compound & case & method & remark & result \\
\hline
wet-etch step hydrolysing the Si-H bond of SiH(GeH3)2-H (SiGe cluster model) with water and assisting NH3 & 3 additional explicit H₂O, etchant at 1 mol L⁻¹, associative reaction path & ωB97M-V/C-PCM//B3LYP-D4 & this method missed its lab check; in ωB97M-V/SMD it lies below a neighboring minimum, so is no barrier from that side & Gibbs energy of the third transition state relative to the separated reactants (H transfer, 25 °C) 105.6 kJ/mol \\
F⁻-induced Y–O bond scission in the Y2O3 model cluster YF2(H2O)-OY(OH)2(H2O) in water & explicit solvation by 3 further H2O, 1 mol dm⁻³ etchant, mechanism in which the metal first coordinates the new ligand & ωB97M-V/SMD//B3LYP-D4 & this method missed its lab check; in ωB97M-V/SMD it lies below a neighboring minimum, so is no barrier from that side; includes the metal's uptake of water; the metal may hold too few waters; forms with a further bridge, which can be much lower, were left out & Gibbs energy of the third transition state relative to the separated reactants (Y-O breaks, 25 °C) -50.2 kJ/mol \\
Si–O bond cleavage in SiF3-OSiH3 (a cluster model of SiO2) by HF in aqueous solution & 4 additional explicit H₂O, etchant at 1 mol L⁻¹, associative reaction path & ωB97M-V/SMD//B3LYP-D4 & this method missed its lab check; in ωB97M-V/SMD it lies below a neighboring minimum, so is no barrier from that side & Gibbs energy of the third transition state relative to the separated reactants (H transfer, 25 °C) 0.8 kJ/mol \\